r2SCAN run on CaPdZn3 (Cmcm) finished: absorption of a small sphere in water (400 to 700 nm) = 23 μm²/μm³, absorption of a small sphere in water (700 to 1350 nm) = 3.5 μm²/μm³